| Compound | Symmetry | Case | Theory | Remark | Surface energy [J/m2] |
|---|---|---|---|---|---|
| V3W2Mo3(100) | Immm | slab thickness = 7.7 Å | HISS | doubtful: it includes the strain energy of another functional's geometry | 3.8 |
| Ag2GaAl4(11-20) | R-3m | slab thickness = 7.5 Å | r²SCAN | - | 0.9 |